Computed values

According to RPBE, the (112) facet of tetragonal YRhIn5 in P4/mmm (remark: on (112), next to In and Y) has a barrier to splitting adsorbed O2 in RPBE of 0.01 eV and an energy of O2's fragments side by side in RPBE of -5.84 eV. According to RPBE, the (001) facet of tetragonal Ca2ScPt7As3 in I-4m2 (remark: on the Ca side of (001), next to Ca) has a barrier to splitting adsorbed O2 in RPBE of 0.38 eV.